Simulation summary

HSE06 gives BaPt4In6 (space group I-42m) (remark: doubtful: it includes the strain energy of another functional's geometry) a formation energy per atom of -0.72 eV atom⁻¹. PBEsol predicts that ordered PbTe₀.₅S₀.₅ (space group Pmmm) has a formation energy per atom of -0.43 eV atom⁻¹.